{"compound": "K2NaOI", "space_group": "P4/mmm, tetragonal", "method": "r2SCAN+rVV10 shifted to the HSE06 gap", "n⊥c (λ = 589 nm)": 1.83, "refractive index nc at 589 nm": 1.81}
{"compound": "TaNiCu2 intermetallic", "space_group": "Pmmn, orthorhombic", "method": "r2SCAN meta-GGA", "average volume per atom [Å³ per atom]": 12.7}
{"compound": "La5SbS4", "space_group": "Immm, orthorhombic", "method": "r2SCAN+rVV10", "imaginary dielectric function ε2 (interband only) at 0.5 eV": 35, "imaginary dielectric function ε2 (interband only) at 0.75 eV": 10, "imaginary dielectric function ε2 (interband only) at 1 eV": 4.7, "imaginary dielectric function ε2 (interband only) at 1.25 eV": 2.8, "imaginary dielectric function ε2 (interband only) at 1.5 eV": 2.1, "imaginary dielectric function ε2 (interband only) at 2 eV": 2.8}
{"compound": "aluminum monoxycarbide", "space_group": "I-42d, tetragonal", "method": "r2SCAN meta-GGA", "principal component of the electric field gradient at the oxygen site [×10²¹ V/m²]": 1.51, "oxygen electric field gradient (EFG) asymmetry parameter": 0.00, "O NQCC (absolute value) [MHz]": 0.935, "O NQR frequency ν_NQR (highest line) [MHz]": 0.281}